DFT results

1. barium aluminum iridium oxide (Ba4AlIr2O10) (No. 36), recoil-free γ-ray resonance absorption by iridium-193: r2SCAN mean IS (vs. metallic Ir) -0.40 mm/s
2. Ti2Pd3Cu3 intermetallic (No. 155): r2SCAN Bader partial charge averaged over Ti sites 1.49 e, Bader partial charge averaged over Pd sites -0.77 e, Bader partial charge averaged over Cu sites -0.23 e